DFT results

crystal  space group  case  method  remark  result
H1 O5 Rb5 Si1  No. 12  -  DFT-r2SCAN  without LO-TO splitting  highest-frequency Γ mode without LO–TO splitting 3785 1/cm
As1 Ga1 S1 Zn1  No. 160  -  DFT-r2SCAN  -  maximum longitudinal piezoelectric modulus e 0.15 C/m2; longitudinal d_max 1.3 pC/N; max. piezo charge constant d (shear mode) 2.1 pC/N; abs(d_h) 0.8 pC/N; maximum g_33 over all directions 12.8 mV m/N; max. coupling kt² 0.2 %
S5 Sr2 Zn1 Zr1  No. 36  at 300 K  DFT-r2SCAN  -  median group velocity of heat-carrying phonons along the direction of highest thermal conductivity 1.7 km s⁻¹; median relaxation time τ of the heat carriers in the direction of maximum thermal conductivity 3.1 ps
Mn2ZrGe4O12  P4/nbm  -  DFT-HSE06  -  electronic contribution to the dielectric constant 3.52; refractive index n 1.88; refractive index anisotropy (Δn) 0.006; below-bandgap Fresnel reflectance 0.093; optical polarizability 24.9 Å³ per formula unit
Cd2 O1 S1  No. 36  free holes  r2SCAN with spin–orbit coupling  The undoped crystal's own electrons and holes change the coefficient by 10 μV/K or more up to 10¹⁸ per cm³ at 600 K and up to 10¹⁹ at 900 K, and the second set's often at heavier doping and lower temperature too. Those values, of which some even have their sign reversed, hang on the gap, and on giving electrons and holes the same relaxation time. r2SCAN usually makes a gap too narrow. HSE06 gives these bands a gap of 1.06 eV  thermopower at 600 K for a doping level of 1e+18 cm⁻³ 308 uV/K; thermopower at 600 K for a doping level of 1e+19 cm⁻³ 499 uV/K; thermopower at 600 K for a doping level of 1e+20 cm⁻³ 309 uV/K; thermopower at 600 K for a doping level of 1e+21 cm⁻³ 121 uV/K
B2 MnZn  No. 221  Zn 2p core level, reference: zinc, in space group 194  DFT-r2SCAN  -  core-level binding energy referenced to the Fermi level 1021.64 eV; binding energy shift ΔE_B -0.16 eV; initial-state BE shift -0.04 eV; core-level shift due to final-state effects -0.12 eV
Al2 Au2 Th1  No. 129  -  DFT-r2SCAN  -  E_f -0.77 eV per atom
Cu3 Nb2 O8  No. 2  at 600 K  DFT-r2SCAN  -  median phonon MFP for thermal transport 4.6 nm; median phonon group velocity (heat-carrying modes) 2.6 km s⁻¹; median relaxation time τ of the heat carriers 1.7 ps
K6HgSe4  P63mc  -  r2SCAN+rVV10 and r2SCAN  signs depend on the cell's orientation  piezoelectric stress constant (e15) 0.05 C/m2; piezoelectric stress constant (e31) 0.17 C/m2; piezoelectric stress constant (e33) -0.44 C/m2
Bi1 Ge1 Te3  No. 162  at 300 K  r2SCAN+rVV10  -  median group velocity of heat-carrying phonons along the direction of highest thermal conductivity 1.1 km s⁻¹; median relaxation time τ of the heat carriers in the direction of maximum thermal conductivity 26 ps
B12 H12 Sr1  No. 159  -  DFT-r2SCAN  -  Fröhlich α (electrons) 2.85; stabilisation energy of the electron polaron 65 meV; e⁻ polaron eff. mass 1.3 m_0; mean polar LO phonon energy 22 meV
NiAs-type RhBi  -  -  PBEsol with spin–orbit coupling  -  superconducting transition temperature for μ* = 0.10 5.4 K; superconducting transition temperature for μ* = 0.16 3.4 K
N3 Sc1 W1  No. 161  -  DFT-r2SCAN  -  highest polar LO phonon frequency 866 1/cm
RhAsO4  I41md  holes  HSE06 with spin–orbit coupling  -  maximum PF/τ at 300 K 15 ×10¹⁰ W/(m K² s); maximum PF/τ at 600 K 23 ×10¹⁰ W/(m K² s); maximum PF/τ at 900 K 26 ×10¹⁰ W/(m K² s)
Ba3 Ni1 O9 Sb2  No. 194  at 600 K  r2SCAN+U  -  intragrain lattice thermal conductivity along a for a grain size of 100 nm 1.3 W/m-K; b-axis κ_ph within one 100 nm crystallite 1.3 W/m-K; lattice thermal conductivity along the c axis within a single 100 nm grain 1.3 W/m-K
As1 Ca3 P1  No. 14  at 600 K  r2SCAN+rVV10  -  median phonon MFP for thermal transport 9.6 nm; median phonon group velocity (heat-carrying modes) 2.6 km s⁻¹; median relaxation time τ of the heat carriers 3.5 ps